DFT results

Formula; System; Theory; Remark; Share of the conduction band edge on W [%]; Spin splitting of the conduction band edge (minority minus majority) [eV]
rutile GeO2 (P42/mnm) doped with W on 6.25% of the Ge sites (2.2×10²¹ cm⁻³); periodic array of neutral dopants, at the undoped r2SCAN lattice, site symmetry mmm, no spin-orbit coupling; TASK on r²SCAN geometries; "not checked against measurements; another form is close in energy, and other methods may prefer it"; 0.8; 0.053